Simulation summary

[HSE06] F on N's site in a stack of amorphous HfO2 between TiN(001) electrodes, in the electrode's outer plane at interface 1, at a site bonded to 5 Ti, 8.6×10¹³ per cm² (remark: one site in one model): Bader partial charge of F = -0.88 e